Computed values

| crystal | symmetry | case | functional | remark | result |
|---|---|---|---|---|---|
| Sb3AsS6 | P21/m | Bi substituting for S (site 3 of 6), 1 in 24 | r2SCAN+D3(BJ)-ATM | - | substitutional energy 1.5 eV |
| Zn6S5Se | C2, no. 5 | (100) slab, 17.2 Å film | LDA | doubtful: it includes the strain energy of another functional's geometry | E_surf 0.6 J/m^2 |
| Mo2Ru3Si3Ge2 | P2/m, no. 10 | neutral Ge vacancy defect (Vac_Ge), 30-atom cell | LDA | - | density of states within about 0.4 eV of the Fermi energy 0.539 states/eV per atom |
| SiGe | Pnnm, no. 58 | (100) slab, 11.1 Å film, hydrogen-capped | WC | - | calculated lowest direct bandgap 1.110 eV |
| Ti2MoAu | P4/mmm, no. 123 | neutral Mo on the Ti site (Mo_Ti), 32-atom cell | HISS | - | density of states within about 0.4 eV of the Fermi energy 0.556 states/eV per atom |
| stannite Cu2CdSnSe4 | I-42m, no. 121 | O replacing Se (O_Se), 1 in 16 | LDA | doubtful: it includes the strain energy of another functional's geometry | substitutional energy -0.7 eV |
| NiPt | P3m1 | (11-20) surface, 4.0 Å film | PBEsol | - | nearest-neighbor distance averaged over all atoms 2.441 Å; vertical distance between the film's topmost and bottommost nuclei 2.641 Å; smallest interatomic separation 2.245 Å |
| Tl2Se5 | - | film, in (010) orientation,, about 12 Å thick, with S for the outermost Se | r2SCAN | - | ionization potential 5.0 eV |
| Cd4Hg2S5Te | C222, no. 21 | neutral Te on the S site (Te_S) (site 1 of 3), 24-atom cell | r2SCAN | - | calculated largest gap near EF 0.624 eV; calculated E_LUMO − E_HOMO 0.624 eV |
| Pt5PdCu4 | P4/mmm, no. 123 | (110) slab, 3.9 Å film | PET-OMat-S (machine-learned potential) | - | E_surf 1.8 J/m^2 |
| Ti8Si2C3N3 | P-3m1 | Zr substituting for Ti (next to 6 N), 12.5% Zr | WC | - | density of states within about 0.4 eV of the Fermi energy 0.319 states/eV per atom |
| Hf4GaGeC2 | P-6m2, no. 187 | (11-20) slab, 8.2 Å film | r2SCAN+rVV10 | doubtful: it includes the strain energy of another functional's geometry | E_surf 2.6 J/m^2 |
| In3Ga4Ge2 | P-62m, no. 189 | - | optB88-vdW | doubtful: it includes the strain energy of another functional's geometry | enthalpy of formation 0.1 eV per atom |
| La3CuSiS7 | P6_3, no. 173 | As replacing S (As_S) (site 3 of 3), 1 in 28 | r2SCAN | - | cell length a 10.38 Å; unit cell dimension c 5.859 Å; mean distance between the dopant and the closest atom 2.325 Å; relative change in volume per atom 0.375 % |
| InSbSe4 | P2/m, no. 10 | - | rVV10 | - | cell length a 5.496 Å; b-axis length 4.036 Å; unit cell dimension c 7.103 Å |
| SnSSe | P6_3mc, no. 186 | In replacing Sn (In_Sn), 1 in 8 | r2SCAN+D3(BJ) | - | cell length a 3.729 Å; unit cell dimension c 12.23 Å; average of the 6 shortest interatomic distances from the doping site 2.685 Å; relative change in volume per atom -0.066 % |
| TaMoReSe6 | Cm | sheet, 1 layer | optB88-vdW | - | electron affinity (EA) 4.3 eV |
| Zr6CoCl15 | Im-3m | - | TASK | - | calculated largest gap near EF 1.681 eV; calculated E_LUMO − E_HOMO 1.681 eV |
| Ti6Ir5 | Cmmm, no. 65 | - | HSE06 | - | density of states within about 0.4 eV of the Fermi energy 0.591 states/eV per atom |
| A15 Nb3Te | - | Se replacing Te (Se_Te), 25% Se | PBEsol+DMFT | - | largest long-lived d-shell local moment in the paramagnetic state 0.071 Bohr magnetons; largest instantaneous d-shell moment m_inst 1.734 Bohr magnetons |
| fluorite PuO2 | - | - | PBEsol+SOC | doubtful | density of states within about 0.4 eV of the Fermi energy 1.041 states/eV per atom |
| VPt8 | - | film, in (110) orientation,, about 12 Å thick, with Au for the outermost Pt | HSE06 | - | calculated electronic band gap 0.0 eV |
| Zn3SSe2 | Cm, no. 8 | Te replacing Se (Te_Se) (site 1 of 4), 1 in 12 | LDA | doubtful: it includes the strain energy of another functional's geometry | substitutional energy 0.8 eV |
| Y2Au2Bi | P4/mbm, no. 127 | (100) slab, 7.9 Å film | HSE12 | - | workfunction 3.7 eV |
| Au4Zn | R-3m, no. 166 | (10-11) slab, 5.0 Å film | PBEsol | - | E_surf 1.0 J/m^2 |
| FrMnF3 | Pm-3m, no. 221 | Cu replacing Mn (Cu_Mn), 1 in 6 | RS-DDH | - | calculated largest gap near EF 3.814 eV; calculated E_LUMO − E_HOMO 3.814 eV; total spin magnetic moment of the cell 4 Bohr magnetons; largest local magnetic moment (spin contribution) 4.534 Bohr magnetons |
| Ba2Ag6As5 | I4/mmm, no. 139 | (101) slab, 4.5 Å film | SevenNet-l3i5 (machine-learned potential) | - | E_surf 0.4 J/m^2 |
| UCu2As2 | P-3m1, no. 164 | - | rVV10 | - | density of states within about 0.4 eV of the Fermi energy 0.733 states/eV per atom; spin polarisation near the Fermi level 88.31 %; largest local magnetic moment (spin contribution) 1.859 Bohr magnetons |
| NiCu2Al2 | - | film, in (0001) orientation,, about 10 Å thick (on the ordered crystal's own axes), with Mn for the outermost Al | PBEsol | - | workfunction 4.3 eV |
| Pt3Pd5 | R-3m, no. 166 | - | HSE06 | - | density of states within about 0.4 eV of the Fermi energy 1.212 states/eV per atom |
| RhBiSe | P213 | (001) surface, 6.3 Å film | MS1 | - | calculated electronic band gap 0.0 eV |
| MoNi2Si2 | P4/mbm, no. 127 | (100) slab, 16.8 Å film | PBEsol | - | density of states within about 0.2 eV of the Fermi energy 0.423 states/eV per atom |